DFT results

| Compound | Space group | Case | Method | Remark | Bond length H-Ge (at the defect, 64-site cell, one k-point) [Å] | Bond length S-H (at the defect, 64-site cell, one k-point) [Å] |
|---|---|---|---|---|---|---|
| diamond-cubic germanium | Fd-3m, #227 | complex of a substitutional sulfur dopant and hydrogen at an interstitial site, experimental lattice constants, q = +1, C_3v point group | HSE06 hybrid DFT | the cell may be too small | 1.520 | 2.149 |